First-principles data

[rev-vdW-DF2] (101)-oriented alpha-cristobalite SiO2 with 4.9 Q3 Si-OH surface sites per nm², band of the symmetric C-H stretch of CH3 bonded to O (one mode per cell) at the reacting site after the step O-H* + SiMe3(OMe) → O-SiMe2(OMe)* + CH4, cell area 1.6 nm² (remark: such values missed their lab check in r2SCAN+rVV10; the product may have lower forms): harmonic wavenumber = 2929 cm-1